Simulation summary

According to DD-RSH-CAM with spin-orbit coupling, Cd2AlPN4 [I-4] has a calculated excess of the least direct gap over the band gap by DD-RSH-CAM of 0.88 eV.